First-principles data

vdW-DF-cx predicts that TiTaSb (space group #139) (remark: doubtful: it includes the strain energy of another functional's geometry) has an E_form of -0.3 eV atom⁻¹.

PBEsol gives a neutral gold-site vacancy in Pd9Au2Ag (space group #123) (pure-element reservoirs, 24-atom supercell) a formation energy of 1.7 eV.

r2SCAN predicts that Hf substituting for Zr in ZrIr2Ni (space group P4/mmm) (12.5% Hf) has a N(E) within ~0.4 eV of EF of 0.738 states/eV per atom.

PET-OMat-S (machine-learned potential) gives Ni3AsS (space group #26) (remark: without LO-TO splitting) a highest-frequency Γ mode without LO–TO splitting of 394 cm-1.